DFT results

ZnTbCsSe₃ (space group Cmcm), temperature: 300, mass of: Zn, mass: 9.0
functional: Boltzmann equation in PET-OMat, on a structure that the potential relaxed and DFT didn't, with Zn's mass set to 9
direction-averaged lattice thermal conductivity κ_lat at room temperature from the phonon BTE with a machine learning potential and one element's atomic mass altered: 1.01 W/(m·K)
maximum directional κ_lat at room temperature from the phonon BTE with an ML potential and an artificial mass for one element: 1.67 W/(m·K)
lattice thermal conductivity along the least conductive direction at room temperature (BTE, machine-learned potential, atomic mass of one element changed): 0.38 W/(m·K)
ratio of maximum to minimum directional lattice thermal conductivity at room temperature from the Boltzmann transport equation with a machine learning potential and a modified atomic mass for one element: 4.44
average isotopically pure lattice thermal conductivity at room temperature (BTE, machine-learning potential, atomic mass of one element changed): 1.02 W/(m·K)
average phonon linewidth-to-frequency ratio at room temperature from the Boltzmann transport equation using a machine-learned potential with the mass of one element altered: 2.98 %

scandium aluminate (space group P2₁/m), temperature: 300, mass of: Sc, mass: 96.0
functional: Boltzmann equation in PET-MAD, on a structure that the potential relaxed and DFT didn't, with Sc's mass set to 96
direction-averaged lattice thermal conductivity κ_lat at room temperature from the phonon BTE with a machine learning potential and one element's atomic mass altered: 21.76 W/(m·K)
maximum directional κ_lat at room temperature from the phonon BTE with an ML potential and an artificial mass for one element: 31.18 W/(m·K)
lattice thermal conductivity along the least conductive direction at room temperature (BTE, machine-learned potential, atomic mass of one element changed): 16.30 W/(m·K)
ratio of maximum to minimum directional lattice thermal conductivity at room temperature from the Boltzmann transport equation with a machine learning potential and a modified atomic mass for one element: 1.91
average isotopically pure lattice thermal conductivity at room temperature (BTE, machine-learning potential, atomic mass of one element changed): 21.77 W/(m·K)
average phonon linewidth-to-frequency ratio at room temperature from the Boltzmann transport equation using a machine-learned potential with the mass of one element altered: 1.30 %